DFT results

At the r2SCAN+rVV10 level, a neutral Se atom on Ge's site in clean Ge(111)-(2×2) with adatoms (1.66 nm² cell) (remark: the dopant has lost some of that site's bonds) shows a mean length of the Se atom's bonds to the host (in an adatom's place) of 2.70 Å and a bond length averaged over all bonds from a second-atomic-layer Se atom to the host lattice of 2.53 Å. At the r2SCAN+rVV10 level, the reaction 1/2 O2(g) → O(surface) on originally adsorbate-free NiSi(010) (space group setting Pnma, shortest cell edge b) after an uptake of 3.5 O atoms/nm² (1.13 nm² cell) (remark: not checked against measurements; a rebuilt layer, which a real surface needn't reach; the starting surface has a lower form) shows an average reaction energy from zero to this coverage of -3.88 eV and an average reaction energy from 0.9 per nm² to this coverage of -3.92 eV.